InRu3Ti4 in #123 by r2SCAN+rVV10 → density of states within about 0.2 eV of the Fermi level 0.431 states/eV per atom
IrCu2Ti in #99, at the lattice parameters of TiCu2Al by r2SCAN meta-GGA → density of states within about 0.2 eV of the Fermi level 0.717 states/eV per atom, mean Fermi velocity 3.167 10⁵ m/s, Drude plasma energy (mean over directions) 4.189 eV, Drude plasma energy (in the basal plane) 4.009 eV, Drude plasma energy (along c) 4.528 eV, resistivity times mean free path, ρλ (mean over directions) 10.80 10⁻¹⁶ Ω m²
MoHf2 in #139 by OFR2 → density of states within about 0.2 eV of the Fermi level 1.356 states/eV per atom, mean Fermi velocity 3.400 10⁵ m/s
NiMg in #123 by SCAN → density of states within about 0.2 eV of the Fermi level 0.341 states/eV per atom, mean Fermi velocity 6.130 10⁵ m/s
Zr2VSi2 in P4/mbm, on the lattice of Nb2VSi2 by DFT-LDA → density of states within about 0.2 eV of the Fermi level 0.504 states/eV per atom
AlNi6Zr in #123, (110)-plane biaxial strain: -1.5% by r2SCAN-L → density of states within about 0.2 eV of the Fermi level 0.702 states/eV per atom
Ni2KSe2 in #139, under 12 GPa by rev-vdW-DF2 → density of states within about 0.2 eV of the Fermi level 0.951 states/eV per atom
CuAg4Sn in C2/m by HSEsol → density of states within about 0.2 eV of the Fermi level 0.201 states/eV per atom
BaLaGa2Ge2 in P-3m1 by DFT-LDA → density of states within about 0.2 eV of the Fermi level 0.464 states/eV per atom
HfCuSn in P63mc by r2SCAN meta-GGA → density of states within about 0.2 eV of the Fermi level 0.356 states/eV per atom
NiSi2P3 in #44, +3% strain applied along the [100] axis by AM05 → density of states within about 0.2 eV of the Fermi level 0.289 states/eV per atom
ordered Mg1.5Zn0.5Cu in #65, at the lattice parameters of Mg3Au2Zn by HSE06 hybrid DFT → density of states within about 0.2 eV of the Fermi level 0.255 states/eV per atom
BiMoAs in #36 by GGA-PBEsol → density of states within about 0.2 eV of the Fermi level 0.599 states/eV per atom
GaLa4PS2 in #10, at the lattice parameters of Y4GaPS2 by HISS+SOC → density of states within about 0.2 eV of the Fermi level 0.247 states/eV per atom
Sb3GaN4 in #156 by N12 → density of states within about 0.2 eV of the Fermi level 0.318 states/eV per atom
ordered Hf3Te0.5Se1.5 in #38, (001)-plane biaxial strain: +1.5% by optB88-vdW → density of states within about 0.2 eV of the Fermi level 0.377 states/eV per atom
NiAs-type TiSe in P63/mmc, -2% biaxial strain in the (11-20) plane by GGA-PBEsol → density of states within about 0.2 eV of the Fermi level 0.559 states/eV per atom, energy relative to the unstrained cell 9.672 meV/atom, mean in-plane stress, positive in tension -4.837 GPa
Mg2Pd3Sb in P-3m1, +1.2% biaxial strain in the (0001) plane by r2SCAN meta-GGA → density of states within about 0.2 eV of the Fermi level 0.330 states/eV per atom, mean in-plane stress, positive in tension 2.486 GPa
LaAu4ZnIn in I-4m2, on the lattice of SrAu4ZnIn by GAM → density of states within about 0.2 eV of the Fermi level 0.488 states/eV per atom
W3NbTa2 in #65 by HISS+SOC → density of states within about 0.2 eV of the Fermi level 0.652 states/eV per atom
AlTiSb in #129 by DFT-LDA → density of states within about 0.2 eV of the Fermi level 0.775 states/eV per atom
ZnAgCaSi2 in #119, (001)-plane biaxial strain: +3% by GGA-PBEsol → density of states within about 0.2 eV of the Fermi level 0.230 states/eV per atom, mean in-plane stress, positive in tension 4.001 GPa
SnTiBa2S6 in #225 by GGA-PBEsol → density of states within about 0.2 eV of the Fermi level 0.210 states/eV per atom, shear modulus (Hill average) 34.92 GPa, Young's modulus (Hill average) 90.04 GPa, elastic constant C11 121.6 GPa, elastic constant C12 45.92 GPa, elastic constant C44 33.09 GPa
AuV in #129, under 16 GPa by r2SCAN+SOC → density of states within about 0.2 eV of the Fermi level 0.585 states/eV per atom, largest spin moment on one atom 0.749 μB, largest orbital moment on one atom, in size 0.006 μB